Task: estimate the DD-PBE0 on HSE06 geometries result for Sn on Si's site next to interstitial F in diamond cubic Si (Fd-3m) (charge 0, spin 1/2, about Cs symmetry, nucleus: Si with 3 Si at 2.33 Å and 1 Sn at 2.51 Å, 2.51 Å from the atom with the most spin) (remark: this charge is never the stable one; probably depends on the cell's size; the isotropic part lacks core polarization).
Answer: ²⁹Si isotropic hf coupling (Axx + Ayy + Azz)/3 -36.7 MHz and anisotropic ²⁹Si hyperfine constant b (A∥ = a + 2b) -3.27 MHz

Q: What does HSE give for Cu on Si's site in 4H-SiC (P63mc) (4H polytype, charge -2, spin 1/2, on the hexagonal site of Si, about Cs symmetry, nucleus: Si with 4 C at 1.81 to 1.91 Å, 3.06 Å from the atom with the most spin, mean of 2 alike) (remark: the isotropic part lacks core polarization)?
A: The ²⁹Si isotropic hf coupling (Axx + Ayy + Azz)/3 is -10.2 MHz and the anisotropic ²⁹Si hyperfine constant b (A∥ = a + 2b) is -0.78 MHz.